Calculated properties

gas-phase dissociative ionization e⁻ + ZrCp2Cl → ZrCp2⁺ + Cl + 2 e⁻ by PBE0-D3(BJ)//ωB97X-D3(BJ) (remark: not checked against measurements) => 0 K thermochemical threshold energy 10.40 eV
dissociative attachment of a free electron to CrOBr (gas phase, products CrO⁻ and Br) by r2SCAN-D4//ωB97X-D3(BJ) (remark: not checked against measurements; a ground state's spin is unsure) => 0 K thermochemical threshold energy 2.54 eV
e + InF2(OH) → F + InF(OH)+ + 2e (dissociative ionization, gas phase) by B2GP-PLYP-D3(BJ)//ωB97X-D3(BJ) (remark: not checked against measurements) => 0 K thermochemical threshold energy 12.76 eV
gas-phase dissociative electron attachment e⁻ + TeH(NEtMe) → Te(NEtMe)⁻ + H by CCSD(T)//ωB97X-D3(BJ) (remark: not checked against measurements) => 0 K thermochemical threshold energy 0.83 eV